Compound; Case; Functional; Remark; Result
isolated neutral Na–Sc atom pair; lowest electronic state found, relative to the separated-atom limit; scalar-relativistic PBE0; not checked against measurements; "interaction energy (0.9 Å apart) 86.28 eV; interaction energy (1 Å apart) 60.08 eV; interaction energy (1.1 Å apart) 41.33 eV; interaction energy (1.2 Å apart) 28.27 eV; interaction energy (1.3 Å apart) 19.37 eV; interaction energy (1.4 Å apart) 13.31 eV"
isolated neutral B–P atom pair; lowest electronic state found, relative to the separated-atom limit; scalar-relativistic PBE0; not checked against measurements; "interaction energy (0.7 Å apart) 82.10 eV; interaction energy (0.8 Å apart) 53.49 eV; interaction energy (0.9 Å apart) 34.71 eV; interaction energy (1 Å apart) 21.31 eV; interaction energy (1.1 Å apart) 11.79 eV; interaction energy (1.2 Å apart) 5.394 eV"
isolated neutral Ag–Lu atom pair; lowest electronic state found, relative to the separated-atom limit; scalar-relativistic Hartree-Fock; not checked against measurements; "interaction energy (0.4 Å apart) 7527.7 eV; interaction energy (0.45 Å apart) 5214.7 eV; interaction energy (0.5 Å apart) 3658.0 eV; interaction energy (0.6 Å apart) 1947.1 eV; interaction energy (0.7 Å apart) 1107.3 eV; interaction energy (0.8 Å apart) 645.5 eV"
isolated neutral As–La atom pair; lowest electronic state found, relative to the separated-atom limit; scalar-relativistic ωB97M-V; not checked against measurements; "interaction energy (0.3 Å apart) 10814.6 eV; interaction energy (0.35 Å apart) 7342.0 eV; interaction energy (0.4 Å apart) 5049.0 eV; interaction energy (0.45 Å apart) 3553.4 eV; interaction energy (0.5 Å apart) 2590.4 eV; interaction energy (0.6 Å apart) 1475.4 eV"
isolated neutral Sr–Pb atom pair; lowest electronic state found, relative to the separated-atom limit; scalar-relativistic MP2; "not checked against measurements; lacks spin-orbit coupling, which matters here"; "interaction energy (1.8 Å apart) 14.67 eV; interaction energy (2 Å apart) 7.358 eV; interaction energy (2.2 Å apart) 3.691 eV; interaction energy (2.4 Å apart) 1.549 eV; interaction energy (2.6 Å apart) 0.117 eV; interaction energy (2.8 Å apart) -0.614 eV"
an isolated pair of neutral Al and Y atoms; lowest electronic state found, relative to the separate atoms; scalar-relativistic MP2; not checked against measurements; "interaction energy (0.25 Å apart) 5898.4 eV; interaction energy (0.3 Å apart) 3840.7 eV; interaction energy (0.35 Å apart) 2632.0 eV; interaction energy (0.4 Å apart) 1887.8 eV; interaction energy (0.45 Å apart) 1398.2 eV; interaction energy (0.5 Å apart) 1043.3 eV"
isolated neutral Ne–Lu atom pair; lowest electronic state found, relative to the separated-atom limit; scalar-relativistic ωB97M-V; not checked against measurements; "interaction energy (0.6 Å apart) 564.6 eV; interaction energy (0.7 Å apart) 318.8 eV; interaction energy (0.8 Å apart) 188.5 eV; interaction energy (0.9 Å apart) 117.3 eV; interaction energy (1 Å apart) 75.59 eV; interaction energy (1.1 Å apart) 49.68 eV"
isolated neutral Hf–Bi atom pair; lowest electronic state found, relative to the separated-atom limit; scalar-relativistic CCSD(T); not checked against measurements; interaction energy (1.1 Å apart) 225.2 eV
an isolated pair of neutral Be and Sc atoms; lowest electronic state found, relative to the separate atoms; scalar-relativistic r2SCAN; not checked against measurements; "interaction energy (0.3 Å apart) 864.5 eV; interaction energy (0.35 Å apart) 597.5 eV; interaction energy (0.4 Å apart) 427.6 eV; interaction energy (0.45 Å apart) 316.7 eV; interaction energy (0.5 Å apart) 242.1 eV; interaction energy (0.6 Å apart) 150.7 eV"
isolated neutral Mg–Os atom pair; lowest electronic state found, relative to the separated-atom limit; scalar-relativistic r2SCAN; not checked against measurements; "interaction energy (0.25 Å apart) 8631.5 eV; interaction energy (0.3 Å apart) 5492.8 eV; interaction energy (0.35 Å apart) 3675.7 eV; interaction energy (0.4 Å apart) 2560.8 eV; interaction energy (0.45 Å apart) 1831.1 eV; interaction energy (0.5 Å apart) 1327.5 eV"
isolated neutral In–Lu atom pair; lowest electronic state found, relative to the separated-atom limit; scalar-relativistic LDA; not checked against measurements; "interaction energy (0.9 Å apart) 405.3 eV; interaction energy (1 Å apart) 253.1 eV; interaction energy (1.1 Å apart) 163.2 eV; interaction energy (1.2 Å apart) 107.1 eV; interaction energy (1.3 Å apart) 71.08 eV; interaction energy (1.4 Å apart) 47.34 eV"
an isolated pair of neutral Cs and Pb atoms; lowest electronic state found, relative to the separate atoms; scalar-relativistic r2SCAN; not checked against measurements; "interaction energy (0.9 Å apart) 616.3 eV; interaction energy (1 Å apart) 394.2 eV; interaction energy (1.1 Å apart) 257.0 eV"
isolated neutral S–Y atom pair; lowest electronic state found, relative to the separated-atom limit; scalar-relativistic PBE0; not checked against measurements; "interaction energy (1.8 Å apart) -1.271 eV; interaction energy (2 Å apart) -4.464 eV"
isolated neutral Si–Sn atom pair; lowest electronic state found, relative to the separated-atom limit; scalar-relativistic ωB97M-V; not checked against measurements; "interaction energy (1.3 Å apart) 30.98 eV; interaction energy (1.4 Å apart) 20.33 eV; interaction energy (1.5 Å apart) 12.99 eV; interaction energy (1.6 Å apart) 7.899 eV; interaction energy (1.8 Å apart) 2.005 eV; interaction energy (2 Å apart) -0.801 eV"
isolated neutral Si–Ta atom pair; lowest electronic state found, relative to the separated-atom limit; scalar-relativistic PBE0; "not checked against measurements; lacks spin-orbit coupling, which matters here"; "interaction energy (1.5 Å apart) 11.37 eV; interaction energy (1.6 Å apart) 6.188 eV; interaction energy (1.8 Å apart) 0.270 eV; interaction energy (2 Å apart) -2.219 eV; interaction energy (2.2 Å apart) -2.908 eV"
isolated neutral Be–Ta atom pair; lowest electronic state found, relative to the separated-atom limit; scalar-relativistic LDA; "not checked against measurements; lacks spin-orbit coupling, which matters here"; "interaction energy (0.7 Å apart) 154.3 eV; interaction energy (0.8 Å apart) 92.97 eV; interaction energy (0.9 Å apart) 56.14 eV; interaction energy (1 Å apart) 33.99 eV; interaction energy (1.1 Å apart) 20.78 eV; interaction energy (1.2 Å apart) 12.96 eV"
an isolated pair of neutral Ni and Au atoms; lowest electronic state found, relative to the separate atoms; scalar-relativistic LDA; not checked against measurements; "interaction energy (0.35 Å apart) 7782.5 eV; interaction energy (0.4 Å apart) 5282.6 eV; interaction energy (0.45 Å apart) 3714.4 eV; interaction energy (0.5 Å apart) 2674.4 eV; interaction energy (0.6 Å apart) 1415.0 eV; interaction energy (0.7 Å apart) 771.1 eV"
isolated neutral O–Pb atom pair; lowest electronic state found, relative to the separated-atom limit; scalar-relativistic MP2; "not checked against measurements; lacks spin-orbit coupling, which matters here"; "interaction energy (0.9 Å apart) 126.7 eV; interaction energy (1 Å apart) 79.01 eV; interaction energy (1.1 Å apart) 47.87 eV; interaction energy (1.2 Å apart) 27.09 eV; interaction energy (1.3 Å apart) 13.75 eV; interaction energy (1.4 Å apart) 5.340 eV"
an isolated pair of neutral Ti and Mn atoms; lowest electronic state found, relative to the separate atoms; scalar-relativistic Hartree-Fock; not checked against measurements; interaction energy (1.8 Å apart) 5.354 eV
isolated neutral Ne–Ba atom pair; lowest electronic state found, relative to the separated-atom limit; scalar-relativistic Hartree-Fock; not checked against measurements; "interaction energy (1.2 Å apart) 43.13 eV; interaction energy (1.3 Å apart) 30.38 eV; interaction energy (1.4 Å apart) 21.73 eV; interaction energy (1.5 Å apart) 15.58 eV; interaction energy (1.6 Å apart) 11.13 eV; interaction energy (1.8 Å apart) 5.581 eV"
isolated neutral Br–Tl atom pair; lowest electronic state found, relative to the separated-atom limit; scalar-relativistic PBE0; not checked against measurements; "interaction energy (0.8 Å apart) 638.1 eV; interaction energy (0.9 Å apart) 392.7 eV; interaction energy (1 Å apart) 244.9 eV"
isolated neutral As–Tl atom pair; lowest electronic state found, relative to the separated-atom limit; scalar-relativistic r2SCAN; "not checked against measurements; lacks spin-orbit coupling, which matters here"; "interaction energy (1.8 Å apart) 4.938 eV; interaction energy (2 Å apart) 1.182 eV; interaction energy (2.2 Å apart) -0.700 eV; interaction energy (2.4 Å apart) -1.410 eV"
an isolated pair of neutral Mo and Cd atoms; lowest electronic state found, relative to the separate atoms; scalar-relativistic LDA; not checked against measurements; "interaction energy (0.8 Å apart) 569.9 eV; interaction energy (0.9 Å apart) 343.4 eV; interaction energy (1 Å apart) 214.7 eV; interaction energy (1.1 Å apart) 138.5 eV; interaction energy (1.2 Å apart) 91.26 eV; interaction energy (1.3 Å apart) 61.09 eV"
isolated neutral K–Tc atom pair; lowest electronic state found, relative to the separated-atom limit; scalar-relativistic ωB97M-V; not checked against measurements; "interaction energy (0.6 Å apart) 842.3 eV; interaction energy (0.7 Å apart) 510.8 eV; interaction energy (0.8 Å apart) 308.7 eV; interaction energy (0.9 Å apart) 187.6 eV; interaction energy (1 Å apart) 118.7 eV; interaction energy (1.1 Å apart) 77.12 eV"
isolated neutral He–Kr atom pair; lowest electronic state found, relative to the separated-atom limit; scalar-relativistic CCSD(T); the same calculation in r2SCAN missed its lab check on noble gases' repulsion below 80 eV; "interaction energy (0.3 Å apart) 628.2 eV; interaction energy (0.35 Å apart) 450.8 eV; interaction energy (0.4 Å apart) 335.7 eV; interaction energy (0.45 Å apart) 254.6 eV; interaction energy (0.5 Å apart) 194.7 eV; interaction energy (0.6 Å apart) 116.4 eV"
isolated neutral Co–W atom pair; lowest electronic state found, relative to the separated-atom limit; scalar-relativistic Hartree-Fock; not checked against measurements; "interaction energy (0.7 Å apart) 704.2 eV; interaction energy (0.8 Å apart) 391.8 eV; interaction energy (0.9 Å apart) 226.7 eV"
isolated neutral B–Pt atom pair; lowest electronic state found, relative to the separated-atom limit; scalar-relativistic MP2; "not checked against measurements; lacks spin-orbit coupling, which matters here"; "interaction energy (0.8 Å apart) 116.0 eV; interaction energy (0.9 Å apart) 65.60 eV; interaction energy (1 Å apart) 36.09 eV; interaction energy (1.1 Å apart) 18.51 eV; interaction energy (1.2 Å apart) 7.822 eV; interaction energy (1.3 Å apart) 1.255 eV"
isolated neutral N–Zn atom pair; lowest electronic state found, relative to the separated-atom limit; scalar-relativistic CCSD(T); not checked against measurements; "interaction energy (1.8 Å apart) 0.269 eV; interaction energy (2 Å apart) 0.024 eV"
isolated neutral Ti–Zn atom pair; lowest electronic state found, relative to the separated-atom limit; scalar-relativistic ωB97M-V; not checked against measurements; "interaction energy (1.1 Å apart) 56.27 eV; interaction energy (1.2 Å apart) 37.09 eV; interaction energy (1.3 Å apart) 25.02 eV; interaction energy (1.4 Å apart) 17.24 eV; interaction energy (1.5 Å apart) 11.97 eV; interaction energy (1.6 Å apart) 8.392 eV"
isolated neutral Sr–Zr atom pair; lowest electronic state found, relative to the separated-atom limit; scalar-relativistic CCSD(T); "not checked against measurements; less sure, as one determinant describes the pair poorly"; "interaction energy (2.4 Å apart) 1.232 eV; interaction energy (2.6 Å apart) 0.662 eV"
isolated neutral Ti–W atom pair; lowest electronic state found, relative to the separated-atom limit; scalar-relativistic r2SCAN; not checked against measurements; "interaction energy (0.7 Å apart) 639.9 eV; interaction energy (0.8 Å apart) 365.5 eV; interaction energy (0.9 Å apart) 212.0 eV"
isolated neutral Be–La atom pair; lowest electronic state found, relative to the separated-atom limit; scalar-relativistic MP2; not checked against measurements; "interaction energy (1 Å apart) 54.06 eV; interaction energy (1.1 Å apart) 36.57 eV; interaction energy (1.2 Å apart) 24.51 eV; interaction energy (1.3 Å apart) 16.40 eV; interaction energy (1.4 Å apart) 11.07 eV; interaction energy (1.5 Å apart) 7.664 eV"